Calculated properties

Task: estimate the Boltzmann equation in r2SCAN, with Be's mass set to 24.3 result for chalcopyrite BeSnAs2 (I-42d) (temperature: 300, mass of: Be, mass: 24.3).
Answer: mean lattice thermal conductivity at 300 K by the Boltzmann equation in r2SCAN, with one element's mass changed 23.38 W/(m K), lattice thermal conductivity in its best direction at 300 K by the Boltzmann equation in r2SCAN, with one element's mass changed 24.21 W/(m K), lattice thermal conductivity in its worst direction at 300 K by the Boltzmann equation in r2SCAN, with one element's mass changed 21.72 W/(m K), ratio of the best direction's lattice thermal conductivity to the worst's at 300 K by the Boltzmann equation in r2SCAN, with one element's mass changed 1.11, mean lattice thermal conductivity with one isotope of each element at 300 K by the Boltzmann equation in r2SCAN, with one element's mass changed 24.59 W/(m K) and mean width of the phonons, as a share of their frequency, at 300 K by the Boltzmann equation in r2SCAN, with one element's mass changed 0.37 %

In the lab, LiBeAs (P4/nmm) shows a density of 3.41 g/cm³ (ZrSiS type, single crystal).
Task: estimate the r2SCANh result for LiBeAs (P4/nmm).
Answer: theoretical least direct gap 2.18 eV, theoretical band gap with spin-orbit coupling 1.72 eV, density 3.49 g/cm³ and energy above competing phases -116 meV/atom

Task: estimate the HSE06 result for Na2ZnV2O7 (P-421m).
Answer: net moment 0.00 μB per atom

Q: What does r2SCAN give for the (100) surface of CoGa4Al (I4/mcm) (no spin)?
A: The work function is 4.32 eV.

Task: estimate the HSE06 result for hexagonal BaGa2O4 (barium gallate) (P63) (remark: without LO-TO splitting).
Answer: top optical phonon 810 cm⁻¹

Q: What does HSE06 give for hexagonal KSi2O3N (P6322)?
A: The lattice thermal conductivity along a at 300 K by the Boltzmann equation in HSE06 is 3.62 W/(m K), the lattice thermal conductivity along b at 300 K by the Boltzmann equation in HSE06 is 3.62 W/(m K), the lattice thermal conductivity along c at 300 K by the Boltzmann equation in HSE06 is 6.41 W/(m K), the free path beyond which half of the heat is carried at 300 K by the Boltzmann equation in HSE06 is 3.0 nm, the mean lattice thermal conductivity with one isotope of each element at 300 K by the Boltzmann equation in HSE06 is 4.58 W/(m K) and the share of the heat-carrying phonons' scattering that is by four-phonon collisions at 300 K by the Boltzmann equation in HSE06 is 18.4 %.

Q: What does r2SCANh give for orthorhombic Dy2SnS5 (Pbam)?
A: The volume is 20.7 Å³ per atom.

Q: What does r2SCAN give for TiPtSi (Pnma)?
A: The bulk modulus is 204 GPa.

Q: What does r2SCAN give for orthorhombic Zr3ZnO (Cmcm)?
A: The phonon-limited resistivity at 300 K along the best direction is 28.18 μΩ cm.

Q: What does r2SCAN give for monoclinic Fe2TiO5 (ferric titanate) (C2/c)?
A: The magnetisation is 0.00 T and the lead of parallel spins over the best other order is -237 meV per magnetic atom.

Task: estimate the r2SCAN result for the (100) surface of orthorhombic Ag2HgSiS4 (Pna21).
Answer: ionization potential 5.91 eV

Task: estimate the HSE06+D3 result for tetragonal AgHg2InTe4 (I-42m) (temperature: 300).
Answer: lattice thermal conductivity along c at 300 K by the Boltzmann equation in HSE06 0.80 W/(m K)

Task: estimate the Meep, on r2SCAN result for orthorhombic Sr2PtGa (Amm2).
Answer: wire-grid extinction ratio at 248 nm 16.2 dB and wire-grid transmittance at 248 nm 40 %

Task: estimate the r2SCAN+rVV10 result for orthorhombic Ba3TaSb3O (Pnma).
Answer: density 5.59 g/cm³, energy above competing phases 48 meV/atom and cohesive energy 4.75 eV/atom

Task: estimate the r2SCAN result for monoclinic BaV3O8 (P21/m).
Answer: bulk modulus 73 GPa

Task: estimate the r2SCAN result for the (100) surface of tetragonal CaYAlO4 (CALYO) (I4mm).
Answer: surface energy 1.39 J/m²

Task: estimate the r2SCAN+U result for Ho2NiMnO6 double perovskite.
Answer: shear modulus 95 GPa and Young's modulus 246 GPa

Task: estimate the r2SCAN+rVV10 result for monoclinic Bi2Te3O8(TeO3).
Answer: bulk modulus 50 GPa

Task: estimate the r2SCAN result for Pt2In2O7 (Fd-3m).
Answer: volume 11.3 Å³ per atom

Q: What does HSE06 give for monoclinic HgBe2Se3 (Cc)?
A: The energy of formation is -0.68 eV per atom.

Q: What does Meep, on r2SCAN give for Pr2Ga2Ge (Immm)?
A: The wire-grid extinction ratio at 365 nm is 30.9 dB and the wire-grid transmittance at 365 nm is 67 %.

Q: What does r2SCAN+rVV10 give for orthorhombic BaCdF4 (Cmc21)?
A: The density-of-states mass of the electrons is 0.59 mₑ, the density-of-states mass of the holes is 9.18 mₑ, the electrons' least distance to the next band, among the states near their edge is 2.19 eV, the electron mass in the lightest direction is 0.57 mₑ, the electron mass in the heaviest direction is 0.67 mₑ and the distance from the electrons' edge to the other spin's is 0.00 eV.

Q: What does r2SCAN+rVV10 give for the (0001) surface of Cs2In4O7 (P-31m)?
A: The surface energy is 0.87 J/m².

Q: What does r2SCAN+U give for orthorhombic Ca14CdZnO16 (Pmmm)?
A: The theoretical band gap is 2.98 eV.

Q: What does PBEsol give for hexagonal AgCd7 (P-6m2)?
A: The volume is 19.9 Å³ per atom.

Task: estimate the r2SCAN result for InWO4 (P2/c).
Answer: bulk modulus 144 GPa

Q: What does Boltzmann equation in r2SCAN+rVV10 give for orthorhombic Ba2MnTe3 (Pnma)?
A: The share of the lattice thermal conductivity that is tunnelling between modes at 300 K by the Boltzmann equation in r2SCAN is 9.96 % and the mean width of the phonons, as a share of their frequency, at 300 K by the Boltzmann equation in r2SCAN is 1.42 %.

Task: estimate the r2SCAN result for Ti6N (P-31m).
Answer: bulk modulus 140 GPa

Task: estimate the r2SCAN result for the (210) surface of cubic KPaO3 (Pm-3m).
Answer: surface energy 1.15 J/m²

Q: What does HSE06 give for CsEr6CI12 (R-3) (remark: 4f levels left out)?
A: The theoretical least direct gap is 1.00 eV.

Task: estimate the r2SCAN result for Th3Co2Sn7 (Cmmm).
Answer: bulk modulus 96 GPa

Task: estimate the r2SCAN result for orthorhombic Mg4PdGa2 (Cmmm).
Answer: density 4.35 g/cm³, energy above competing phases 38 meV/atom, cohesive energy 2.69 eV/atom and states at Fermi level 0.26 per eV per atom